Task: estimate the LAK + Landauer transport result for the asymmetric 80° (8̄ 5 3 1)/(1 3 4̄ 1̄1) grain boundary in hcp Ru (remark: the same calculation in r2SCAN missed its lab check).
Answer: specific resistance 0.631 fΩ m², electron reflection coefficient R (mean), (8̄ 5 3 1) side incidence 46.1 %, electron reflection coefficient R (mean), (1 3 4̄ 1̄1) side incidence 54.9 % and ballistic Landauer conductance per unit area 0.8003 ×10¹⁵ S/m²

Q: What does r2SCAN + Landauer transport give for the CsCl-type NiAl(110) / 27.6 O atoms per nm² / CsCl-type NiAl(110) junction (listed from the bottom up, close-packed rows parallel) (remark: this method missed its lab check on sharp joins of pure metals; an idealized interface; tunneling, so only an order of magnitude; it has moments that may be an artifact; a lower structure may exist)?
A: The specific resistance is 169 fΩ m², the mean electron reflection probability is 99.4 % and the ballistic Landauer conductance per unit area is 0.005891 ×10¹⁵ S/m².

Task: estimate the r2SCAN + Landauer transport result for the (11 11 1̄)/(115) asymmetric tilt interface between two fcc Cu grains in the Σ3 misorientation about [11̄0] (remark: this method missed its lab check).
Answer: specific resistance 0.105 fΩ m², electron reflection coefficient R (mean), (11 11 1̄) side incidence 12.4 %, electron reflection coefficient R (mean), (115) side incidence 9.05 % and ballistic Landauer conductance per unit area 1.027 ×10¹⁵ S/m²

Task: estimate the LAK + Landauer transport result for the Σ13 (31-40)[0001] symmetric tilt grain boundary in hcp Zr (remark: the same calculation in r2SCAN missed its lab check; may depend on the cell's size).
Answer: specific resistance 3.13 fΩ m², mean electron reflection probability 59.6 % and ballistic Landauer conductance per unit area 0.1902 ×10¹⁵ S/m²